DFT results

Compound; System; Functional; Remark; Result
α-cristobalite SiO2(101) with 4.9 Si-H per nm²; reaction Si-H* + aniline → Si-NHPh* + H2, 1.63 nm² cell, gas at 10 Pa; transition-state theory on r²SCAN+rVV10; this method missed its lab check on sticking probabilities; "log10 of the site-normalised net rate (s⁻¹) at 150 °C, parallel reactions not considered -16.8; log10 of the site-normalised net rate (s⁻¹) at 250 °C, parallel reactions not considered -13.7; log10 of the site-normalised net rate (s⁻¹) at 350 °C, parallel reactions not considered -11.6; log10 of the site-normalised net rate (s⁻¹) at 450 °C, parallel reactions not considered -10.0"
amorphous Si3N4 with surface densities of 4.3 NH2 and 4.3 NH per nm²; reaction N-H* + Mo(NtBu)2(NMe2)2 → N-Mo(NtBu)(NHtBu)(NMe2)2* (Mo(NtBu)2(NMe2)2 = bis(tert-butylimido)bis(dimethylamido)molybdenum), 2.33 nm² supercell, gas pressure 10 Pa; transition-state theory on rev-vdW-DF2//r²SCAN+rVV10; "this method missed its lab check on sticking probabilities; a lower path may exist; its edge-sharing tetrahedra may be unusually reactive; one patch of a glass that a learned potential made; the product can fall back, so it assumes a further step that takes 1 s; the slab has a lower form; with estimated vibrations"; "log10 of the site-normalised net rate (s⁻¹) at 150 °C, parallel reactions not considered -12.9; log10 of the site-normalised net rate (s⁻¹) at 250 °C, parallel reactions not considered -13.9; log10 of the site-normalised net rate (s⁻¹) at 350 °C, parallel reactions not considered -14.6; log10 of the site-normalised net rate (s⁻¹) at 450 °C, parallel reactions not considered -15.1"
Ru (0001), bare; "reaction Hf(OtBu)4 → Hf(OtBu)3* + OtBu* (Hf(OtBu)4 = tetrakis(tert-butoxo)hafnium) at a full inhibitor layer of ethanol (bound by EtOH → C2H5O* + ½ H2; 5.7 per nm²), less one molecule per cell,, 1.57 nm² supercell, gas pressure 10 Pa"; transition-state theory on r²SCAN+rVV10; "not checked against measurements; from a constrained structure, not a true saddle; the final products' energy is unknown; the inhibitors move aside, over an unknown barrier; with estimated vibrations"; "log10 of the site-normalised net rate (s⁻¹) at 150 °C, parallel reactions not considered -32.6; log10 of the site-normalised net rate (s⁻¹) at 250 °C, parallel reactions not considered -27.4; log10 of the site-normalised net rate (s⁻¹) at 350 °C, parallel reactions not considered -23.8"
bare W(110); "reaction Ru(EtCp)2 → C14H17Ru* + H* (by C-H scission; Ru(EtCp)2 = bis(ethylcyclopentadienyl)ruthenium) at a full inhibitor layer of ethanol (bound by EtOH → C2H5O* + ½ H2; 6.7 per nm²), 1.48 nm² cell, gas at 10 Pa"; transition-state theory on optB88-vdW//r²SCAN+rVV10; "not checked against measurements; an unconfirmed saddle; assumes that the H is carried off; with estimated vibrations"; "log10 of the site-normalised net rate (s⁻¹) at 150 °C, parallel reactions not considered -16.7; log10 of the site-normalised net rate (s⁻¹) at 250 °C, parallel reactions not considered -13.8; log10 of the site-normalised net rate (s⁻¹) at 350 °C, parallel reactions not considered -11.9"